DFT results

SiO2 on (111)-oriented Si, O vacancy (charge 0; 2.2 Å into the amorphous SiO2 from the interface; nearest its centre are Si at 1.3 Å, Si at 1.4 Å and O at 2.2 Å) in a stack by PBEsol on HSE06 geometries (remark: atoms' shifts narrowly missed their lab check; one small model of the interface) => defect-induced initial-state Si 2p binding-energy shift averaged over 2 atoms 3.5 Å from the defect center 0.02 eV, Si 2p ΔBE due to the defect (initial state, single atom, r = 3.8 Å from the defect centre) -0.15 eV, O 1s ΔBE due to the defect (initial state, single atom, r = 3.9 Å from the defect centre) 0.03 eV